## (001) face of silicon (2×1 structure, rest of the surface covered with H), band of the antisymmetric deformation of SiH3 bonded to Ge (mixed with the antisymmetric deformation of SiH3 bonded to Si; 2 modes per cell) at the reacting site after the step Si2H6(g) → SiH3* + SiH3* (at neighbouring atoms of two dimers in one row (bare Si and bare Ge)), cell area 2.4 nm²
rev-vdW-DF2 results
remark: the product may have lower forms
intensity-weighted centroid of the harmonic frequencies: 901 cm⁻¹